Simulation summary

Task: estimate the MS-PBEl result for Cs2IrCl2Br4 (space group I4/mmm) (remark: doubtful: it includes the strain energy of another functional's geometry).
Answer: formation enthalpy -1.04 eV per atom

Task: estimate the vdW-DF-cx result for SnIn2Se2Te2 (space group I-4m2).
Answer: formation enthalpy -0.28 eV per atom